Computed values

transition-state theory on r2SCAN+rVV10 gives the reaction MoCl5 → MoCl4* + Cl* at a full inhibitor layer of acetic acid (bound by AcOH + OH* → C2H3O2* + H2O; 5.4 per nm²) on amorphous Al₂O₃ surface bearing 7.2 OH groups per nm² (A = 1.11 nm², P = 10 Pa) (remark: not checked against measurements; from a constrained structure, not a true saddle; one patch of a glass that a learned potential made; the final products' energy is unknown; the reference layer relaxed to a lower form; the slab has a lower form; with estimated vibrations) a log10 of the net rate per site in s⁻¹ at 250 °C, for this reaction in the absence of competing ones of -28.9, a log10 of the net rate per site in s⁻¹ at 400 °C, for this reaction in the absence of competing ones of -23.0 and a log10 of the net rate per site in s⁻¹ at 550 °C, for this reaction in the absence of competing ones of -19.2.
transition-state theory on r2SCAN+rVV10 predicts that the reaction Mo(NtBu)2(NMe2)2 → Mo(NtBu)2(NMe2)* + NMe2* (Mo(NtBu)2(NMe2)2 = bis(tert-butylimido)bis(dimethylamido)molybdenum) at a full inhibitor layer of (dimethylamino)trimethylsilane (bound by SiMe3(NMe2) → SiC5H14N* + ½ H2; 2.0 per nm²) on pristine W(110) (A = 1.48 nm², P = 10 Pa) (remark: not checked against measurements; a product has no bond to the surface, and might desorb; an unconfirmed saddle; the inhibitors move aside, over an unknown barrier; with estimated vibrations) has a log10 of the net rate per site in s⁻¹ at 150 °C, for this reaction in the absence of competing ones of -28.9, a log10 of the net rate per site in s⁻¹ at 250 °C, for this reaction in the absence of competing ones of -24.6 and a log10 of the net rate per site in s⁻¹ at 350 °C, for this reaction in the absence of competing ones of -21.7.
transition-state theory on optB88-vdW//r2SCAN+rVV10 gives the reaction Ta(NtBu)(NMe2)3 → Ta(NtBu)(NMe2)2* + NMe2* (Ta(NtBu)(NMe2)3 = (tert-butylimido)tris(dimethylamido)tantalum) at a full inhibitor layer of aniline (bound by aniline → C6H6N* + ½ H2; 1.9 per nm²), less one molecule per cell, on pristine Ru(0001) (A = 1.57 nm², P = 10 Pa) (remark: not checked against measurements; the product can fall back, so it assumes a further step that takes 1 s; with estimated vibrations) a log10 of the net rate per site in s⁻¹ at 150 °C, for this reaction in the absence of competing ones of -7.9, a log10 of the net rate per site in s⁻¹ at 250 °C, for this reaction in the absence of competing ones of -6.2 and a log10 of the net rate per site in s⁻¹ at 350 °C, for this reaction in the absence of competing ones of -5.6.
transition-state theory on optB88-vdW//r2SCAN+rVV10 gives the reaction [C2F3O2]* + Ru(tmm)(CO)3 → [C2F3O2]Ru(tmm)(CO)2* + CO (Ru(tmm)(CO)3 = tricarbonyl(trimethylenemethane)ruthenium) at a full inhibitor layer of CF3COOH (bound by CF3COOH + NH2* → C2O2F3* + NH3; 3.4 per nm²), less one molecule per cell, on NH₂/NH-terminated amorphous Si₃N₄ (4.3 NH₂/nm², 4.3 NH/nm²) (A = 1.16 nm², P = 10 Pa) (remark: not checked against measurements; an unconfirmed saddle; its edge-sharing tetrahedra may be unusually reactive; one patch of a glass that a learned potential made; the separated products may be too high; the slab has a lower form; with estimated vibrations) a log10 of the net rate per site in s⁻¹ at 150 °C, for this reaction in the absence of competing ones of -11.5, a log10 of the net rate per site in s⁻¹ at 250 °C, for this reaction in the absence of competing ones of -9.3 and a log10 of the net rate per site in s⁻¹ at 350 °C, for this reaction in the absence of competing ones of -7.8.
transition-state theory on HSE06-D3(BJ)//r2SCAN+rVV10 predicts that the reaction O-H* + MoF6 → O-MoF5* + HF at a full inhibitor layer of bis(dimethylamino)dimethylsilane (bound by SiMe2(NMe2)2 + H* → SiC4H12N* + C2H7N; 2.1 per nm²), less one molecule per cell, on amorphous SiO₂ surface bearing 4.1 OH groups per nm² (A = 1.45 nm², P = 10 Pa) (remark: not checked against measurements; its electronic state is in doubt; one patch of a glass that a learned potential made; the reference layer relaxed to a lower form; the slab has a lower form; with estimated vibrations) has a log10 of the net rate per site in s⁻¹ at 250 °C, for this reaction in the absence of competing ones of -7.0, a log10 of the net rate per site in s⁻¹ at 400 °C, for this reaction in the absence of competing ones of -5.3 and a log10 of the net rate per site in s⁻¹ at 550 °C, for this reaction in the absence of competing ones of -4.2.
transition-state theory on optB88-vdW//r2SCAN+rVV10 predicts that the reaction Ru(tmm)(CO)3 → Ru(tmm)(CO)2* + CO (Ru(tmm)(CO)3 = tricarbonyl(trimethylenemethane)ruthenium) at a full inhibitor layer of acetic acid (bound by AcOH + OH* → C2H3O2* + H2O; 4.5 per nm²) on hydroxylated monoclinic ZrO2(-111), with 4.5 bridging OH per nm² (1.33 nm² cell, gas at 10 Pa) (remark: not checked against measurements; from a constrained structure, not a true saddle; the final products' energy is unknown; with estimated vibrations) has a log10 of the net rate per site in s⁻¹ at 150 °C, for this reaction in the absence of competing ones of -33.2, a log10 of the net rate per site in s⁻¹ at 250 °C, for this reaction in the absence of competing ones of -27.0 and a log10 of the net rate per site in s⁻¹ at 350 °C, for this reaction in the absence of competing ones of -22.7.
transition-state theory on r2SCAN+rVV10 predicts that the reaction Cl* + Si2H6 → SiH3* + SiH3Cl on Si(100)-(2×1), with one Cl on each dimer atom (1.18 nm² cell, gas at 10 Pa) (remark: this method missed its lab check on sticking probabilities; a higher saddle may lie on the way; a lower, reacted state exists; the saddle covers only part of the step; with estimated vibrations) has a log10 of the net rate per site in s⁻¹ at 150 °C, for this reaction in the absence of competing ones of -25.7, a log10 of the net rate per site in s⁻¹ at 250 °C, for this reaction in the absence of competing ones of -20.7, a log10 of the net rate per site in s⁻¹ at 350 °C, for this reaction in the absence of competing ones of -17.3 and a log10 of the net rate per site in s⁻¹ at 450 °C, for this reaction in the absence of competing ones of -14.8.
transition-state theory on r2SCAN+rVV10 predicts that the reaction HfCl4 → HfCl3* + Cl* on amorphous HfO₂ surface bearing 6.7 OH groups per nm² (A = 1.19 nm², P = 10 Pa) (remark: this method missed its lab check on sticking probabilities; one patch of a glass that a learned potential made; the product can fall back, so it assumes a further step that takes 1 s) has a log10 of the net rate per site in s⁻¹ at 150 °C, for this reaction in the absence of competing ones of -2.4, a log10 of the net rate per site in s⁻¹ at 250 °C, for this reaction in the absence of competing ones of -1.9, a log10 of the net rate per site in s⁻¹ at 350 °C, for this reaction in the absence of competing ones of -1.6 and a log10 of the net rate per site in s⁻¹ at 450 °C, for this reaction in the absence of competing ones of -1.3.
transition-state theory on r2SCAN+rVV10 gives the reaction GaMe3 → GaMe2* + Me* (GaMe3 = trimethylgallium) on clean (100)-oriented TiN surface (A = 1.16 nm², P = 10 Pa) (remark: this method missed its lab check on sticking probabilities; the product can fall back, so it assumes a further step that takes 1 s; the saddle may be that of another motion; with estimated vibrations) a log10 of the net rate per site in s⁻¹ at 150 °C, for this reaction in the absence of competing ones of -6.9, a log10 of the net rate per site in s⁻¹ at 250 °C, for this reaction in the absence of competing ones of -6.2, a log10 of the net rate per site in s⁻¹ at 350 °C, for this reaction in the absence of competing ones of -7.5 and a log10 of the net rate per site in s⁻¹ at 450 °C, for this reaction in the absence of competing ones of -8.5.
transition-state theory on optB88-vdW//r2SCAN+rVV10 predicts that the reaction [C5H7O2]* + Ru(tmm)(CO)3 → [C5H7O2]Ru(tmm)(CO)2* + CO (Ru(tmm)(CO)3 = tricarbonyl(trimethylenemethane)ruthenium) at a full inhibitor layer of acetylacetone (enol) (bound by Hacac → C5H7O2* + ½ H2; 2.4 per nm²) on pristine Pt(111) (A = 1.67 nm², P = 10 Pa) (remark: not checked against measurements; an unconfirmed saddle; with estimated vibrations) has a log10 of the net rate per site in s⁻¹ at 150 °C, for this reaction in the absence of competing ones of -13.8, a log10 of the net rate per site in s⁻¹ at 250 °C, for this reaction in the absence of competing ones of -11.5 and a log10 of the net rate per site in s⁻¹ at 350 °C, for this reaction in the absence of competing ones of -9.9.
transition-state theory on optB88-vdW//r2SCAN+rVV10 predicts that the reaction Mo(NtBu)2(NMe2)2 → Mo(NtBu)2(NMe2)* + NMe2* (Mo(NtBu)2(NMe2)2 = bis(tert-butylimido)bis(dimethylamido)molybdenum) at a full inhibitor layer of ethanol (bound by EtOH → C2H5O* + ½ H2; 5.9 per nm²) on pristine Mo(110) (A = 1.54 nm², P = 10 Pa) (remark: not checked against measurements; a product has no bond to the surface, and might desorb; an unconfirmed saddle; its electronic state is in doubt; the inhibitors move aside, over an unknown barrier; with estimated vibrations) has a log10 of the net rate per site in s⁻¹ at 150 °C, for this reaction in the absence of competing ones of -32.9, a log10 of the net rate per site in s⁻¹ at 250 °C, for this reaction in the absence of competing ones of -28.0 and a log10 of the net rate per site in s⁻¹ at 350 °C, for this reaction in the absence of competing ones of -24.8.